First-principles data

Task: estimate the DFT-HSE06 result for the (010) facet of monoclinic Sr2AuN [P21/m, no. 11] (7.8-Å-thick slab) (remark: doubtful: the gap is so narrow that the bands may be crossed or inverted).
Answer: theoretical band gap 0.0 eV

Task: estimate the HISS+SOC result for the (11-20) facet of trigonal In3AlAs2Sb2 [P3m1, no. 156] (10.9-Å-thick slab).
Answer: theoretical band gap 1.4 eV